Simulation summary

crystal; method; result
vertical MoTe₂/HfSeS heterostructure of monolayers; r2SCAN+rVV10; "interlayer adhesion energy 15.4 meV Å⁻²; interlayer distance d 3.59 Å; interface dipole -0.114 eV"
vertical CF/HfNCl heterostructure of monolayers; r2SCAN+rVV10; "interlayer adhesion energy 13.9 meV Å⁻²; interlayer distance d 2.94 Å"
vertical WS₂/WSi₂N₄ heterostructure of monolayers; r2SCAN+rVV10; "interlayer adhesion energy 19.7 meV Å⁻²; interlayer distance d 3.35 Å; interface dipole 0.117 eV"
PbO on SnSe; r2SCAN+rVV10; "interlayer adhesion energy 16.3 meV Å⁻²; interlayer distance d 3.48 Å; interface dipole -0.264 eV"